Simulation summary

compound & space group & method & result \\
\hline
Ca2GaGeAs & P21/m & r²SCAN+rVV10 & per-atom electron population of the occupied Ga(4s) states 1.1; band center ε_4s − EF of occupied Ga states -7.27 eV; per-atom electron population of the occupied Ga(4p) states 2.2; per-atom electron population of the occupied Ge(4s) states 1.5; band center ε_4s − EF of occupied Ge states -8.22 eV; per-atom electron population of the occupied Ge(4p) states 3.5 \\
BaPtCuGa5 & Imm2 & r2SCAN & per-atom electron population of the occupied Ba(5p) states 5.9; band center ε_5p − EF of occupied Ba states -13.53 eV; per-atom electron population of the occupied Pt(5d) states 9.0; band center ε_5d − EF of occupied Pt states -4.08 eV; per-atom electron population of the occupied Cu(3d) states 9.7; band center ε_3d − EF of occupied Cu states -3.80 eV \\
EuNi9In2 & P4/mbm & r2SCAN & per-atom electron population of the occupied Eu(5d) states 2.3; band center ε_5d − EF of occupied Eu states -2.98 eV; per-atom electron population of the occupied Eu(4f) states 6.7; band center ε_4f − EF of occupied Eu states -0.33 eV; per-atom electron population of the occupied Ni(3d) states 8.8; band center ε_3d − EF of occupied Ni states -2.03 eV \\
Ti6IrGe2 & P-62m & r2SCAN & per-atom electron population of the occupied Ti(3d) states 2.9; band center ε_3d − EF of occupied Ti states -1.50 eV; per-atom electron population of the occupied Ir(5d) states 7.9; band center ε_5d − EF of occupied Ir states -3.64 eV; per-atom electron population of the occupied Ge(4s) states 1.4; band center ε_4s − EF of occupied Ge states -9.00 eV \\
CrNbVO6 & P42nm & r²SCAN+U & per-atom electron population of the occupied Cr(3d) states 4.0; mean energy of the filled chromium 3d states measured from the valence band edge -2.45 eV; per-atom electron population of the occupied Nb(4d) states 2.4; mean energy of the filled niobium 4d states measured from the valence band edge -4.93 eV; per-atom electron population of the occupied V(3d) states 2.9; mean energy of the filled vanadium 3d states measured from the valence band edge -3.27 eV \\
TiAl2Ge & I4/mmm & r2SCAN & per-atom electron population of the occupied Ti(3d) states 3.2; band center ε_3d − EF of occupied Ti states -2.10 eV; per-atom electron population of the occupied Al(3p) states 2.2; band center ε_3p − EF of occupied Al states -4.38 eV; per-atom electron population of the occupied Ge(4s) states 1.4; band center ε_4s − EF of occupied Ge states -8.95 eV \\
MgNiRh4Ga2 & P4/mmm & r2SCAN & per-atom electron population of the occupied Ni(3d) states 8.6; band center ε_3d − EF of occupied Ni states -2.48 eV; per-atom electron population of the occupied Rh(4d) states 8.5; band center ε_4d − EF of occupied Rh states -2.60 eV; per-atom electron population of the occupied Ga(4s) states 1.2; band center ε_4s − EF of occupied Ga states -7.31 eV \\
Zr6NiP2 & P-62m & r2SCAN & per-atom electron population of the occupied Zr(4d) states 3.1; band center ε_4d − EF of occupied Zr states -1.80 eV; per-atom electron population of the occupied Ni(3d) states 8.7; band center ε_3d − EF of occupied Ni states -2.70 eV; per-atom electron population of the occupied P(3p) states 3.8; band center ε_3p − EF of occupied P states -3.85 eV \\
Nb5Mo4Co & P4/mmm & r2SCAN & per-atom electron population of the occupied Nb(4d) states 4.2; band center ε_4d − EF of occupied Nb states -2.21 eV; per-atom electron population of the occupied Mo(4d) states 5.3; band center ε_4d − EF of occupied Mo states -2.06 eV; per-atom electron population of the occupied Co(3d) states 7.7; band center ε_3d − EF of occupied Co states -2.58 eV \\
ZrTa2Mn9 & R-3m & r2SCAN & per-atom electron population of the occupied Zr(4d) states 3.3; band center ε_4d − EF of occupied Zr states -2.02 eV; per-atom electron population of the occupied Ta(5d) states 4.2; band center ε_5d − EF of occupied Ta states -2.13 eV; per-atom electron population of the occupied Mn(3d) states 5.7; band center ε_3d − EF of occupied Mn states -2.91 eV \\
Y2InAl2 & Cmmm & r2SCAN & per-atom electron population of the occupied Al(3p) states 2.2; band center ε_3p − EF of occupied Al states -2.57 eV \\
V2FeIr9 & P4/mmm & r2SCAN & per-atom electron population of the occupied V(3d) states 3.8; band center ε_3d − EF of occupied V states -2.62 eV; per-atom electron population of the occupied Fe(3d) states 6.4; band center ε_3d − EF of occupied Fe states -3.66 eV; per-atom electron population of the occupied Ir(5d) states 7.9; band center ε_5d − EF of occupied Ir states -3.62 eV \\
BaMo2O4(PO4)2 & P21/c & r2SCAN & per-atom electron population of the occupied Ba(5p) states 5.9; mean energy of the filled barium 5p states measured from the valence band edge -9.89 eV; per-atom electron population of the occupied Mo(4d) states 3.4; mean energy of the filled molybdenum 4d states measured from the valence band edge -3.89 eV; per-atom electron population of the occupied P(3p) states 1.0; mean energy of the filled phosphorus 3p states measured from the valence band edge -4.93 eV \\
C11H15BO3 & P-1 & r²SCAN+rVV10 & per-atom electron population of the occupied O(2p) states 4.7; mean energy of the filled oxygen 2p states measured from the valence band edge -4.30 eV \\
zinc chromate & P21/c & r2SCAN & per-atom electron population of the occupied Zn(3d) states 9.9; mean energy of the filled zinc 3d states measured from the valence band edge -4.30 eV; per-atom electron population of the occupied Cr(3d) states 3.9; mean energy of the filled chromium 3d states measured from the valence band edge -3.78 eV; per-atom electron population of the occupied O(2p) states 4.8; mean energy of the filled oxygen 2p states measured from the valence band edge -2.44 eV \\
C13H4O2S5 & P-1 & r²SCAN+rVV10 & per-atom electron population of the occupied C(2p) states 2.5; mean energy of the filled carbon 2p states measured from the valence band edge -5.67 eV; per-atom electron population of the occupied H(1s) states 0.7; mean energy of the filled hydrogen 1s states measured from the valence band edge -6.31 eV; per-atom electron population of the occupied O(2p) states 4.5; mean energy of the filled oxygen 2p states measured from the valence band edge -4.24 eV \\
AcGa2BO6 & C2/c & r2SCAN & per-atom electron population of the occupied Ga(4s) states 0.5; mean energy of the filled gallium 4s states measured from the valence band edge -5.55 eV; per-atom electron population of the occupied Ga(4p) states 0.8; mean energy of the filled gallium 4p states measured from the valence band edge -3.15 eV; per-atom electron population of the occupied Ac(6d) states 1.0; mean energy of the filled actinium 6d states measured from the valence band edge -2.20 eV \\
WCo3 & Pmmn & r2SCAN & per-atom electron population of the occupied W(5d) states 5.1; band center ε_5d − EF of occupied W states -3.29 eV; per-atom electron population of the occupied Co(3d) states 7.8; band center ε_3d − EF of occupied Co states -2.32 eV \\
LaY2Pt & Pnma & r2SCAN & per-atom electron population of the occupied Pt(5d) states 8.9; band center ε_5d − EF of occupied Pt states -3.77 eV \\
Sc12Co6In & Im-3 & r2SCAN & per-atom electron population of the occupied In(5p) states 3.1; band center ε_5p − EF of occupied In states -1.66 eV \\
Ba3Rh(BO3)3 & R-3 & r2SCAN & per-atom electron population of the occupied O(2p) states 5.1; mean energy of the filled oxygen 2p states measured from the valence band edge -3.67 eV \\
YbNiIn4 & Cmcm & r2SCAN & per-atom electron population of the occupied In(5s) states 1.0; band center ε_5s − EF of occupied In states -5.70 eV; per-atom electron population of the occupied In(5p) states 2.0; band center ε_5p − EF of occupied In states -3.26 eV \\
MnAu3Zn & P21/m & r2SCAN & per-atom electron population of the occupied Mn(3d) states 5.5; band center ε_3d − EF of occupied Mn states -3.48 eV; per-atom electron population of the occupied Au(5d) states 9.7; band center ε_5d − EF of occupied Au states -4.91 eV; per-atom electron population of the occupied Zn(3d) states 10; band center ε_3d − EF of occupied Zn states -7.71 eV \\
Li2ScNpO6 & R3 & r2SCAN & per-atom electron population of the occupied Sc(3d) states 1.1; mean energy of the filled scandium 3d states measured from the valence band edge -2.58 eV; per-atom electron population of the occupied Np(6d) states 1.7; mean energy of the filled neptunium 6d states measured from the valence band edge -3.43 eV; per-atom electron population of the occupied Np(5f) states 3.5; mean energy of the filled neptunium 5f states measured from the valence band edge -2.09 eV \\
TmCoSi & Pnma & r2SCAN & per-atom electron population of the occupied Tm(5d) states 2.3; band center ε_5d − EF of occupied Tm states -2.70 eV; per-atom electron population of the occupied Co(3d) states 7.9; band center ε_3d − EF of occupied Co states -1.87 eV; per-atom electron population of the occupied Si(3p) states 3.1; band center ε_3p − EF of occupied Si states -3.09 eV \\
VMo2Cr & P4/mmm & r2SCAN & per-atom electron population of the occupied V(3d) states 3.9; band center ε_3d − EF of occupied V states -1.92 eV; per-atom electron population of the occupied Mo(4d) states 5.3; band center ε_4d − EF of occupied Mo states -2.58 eV; per-atom electron population of the occupied Cr(3d) states 5.1; band center ε_3d − EF of occupied Cr states -2.02 eV \\
C11H13FN2O5 & P-1 & r²SCAN+rVV10 & per-atom electron population of the occupied N(2p) states 3.3; mean energy of the filled nitrogen 2p states measured from the valence band edge -5.57 eV; per-atom electron population of the occupied F(2p) states 5.3; mean energy of the filled fluorine 2p states measured from the valence band edge -5.58 eV \\
Ca2ZnIn & P4/mmm & r2SCAN & per-atom electron population of the occupied Zn(3d) states 10; band center ε_3d − EF of occupied Zn states -7.12 eV; per-atom electron population of the occupied In(5s) states 1.6; band center ε_5s − EF of occupied In states -5.17 eV; per-atom electron population of the occupied In(5p) states 3.3; band center ε_5p − EF of occupied In states -1.27 eV \\
Cd3(SeO3)2Cl2 & C2/m & r2SCAN & per-atom electron population of the occupied Cd(4d) states 9.9; mean energy of the filled cadmium 4d states measured from the valence band edge -6.48 eV; per-atom electron population of the occupied Se(4p) states 2.1; mean energy of the filled selenium 4p states measured from the valence band edge -4.67 eV; per-atom electron population of the occupied Cl(3p) states 5.7; mean energy of the filled chlorine 3p states measured from the valence band edge -1.59 eV \\
Sc2Hf3TaN6 & C2/m & r2SCAN & per-atom electron population of the occupied N(2p) states 4.2; band center ε_2p − EF of occupied N states -5.54 eV \\
Ca2Rh4SnGe3 & P-4m2 & r2SCAN & per-atom electron population of the occupied Ge(4s) states 1.5; band center ε_4s − EF of occupied Ge states -9.27 eV; per-atom electron population of the occupied Ge(4p) states 2.9; band center ε_4p − EF of occupied Ge states -3.62 eV \\
Gd2TeSe2 & Immm & r²SCAN+rVV10 & per-atom electron population of the occupied Gd(5d) states 1.8; per-atom electron population of the occupied Gd(4f) states 7.1; mean energy of the filled gadolinium 4f states measured from the valence band edge -4.71 eV; per-atom electron population of the occupied Te(5s) states 1.7; mean energy of the filled tellurium 5s states measured from the valence band edge -9.87 eV; per-atom electron population of the occupied Te(5p) states 4.6 \\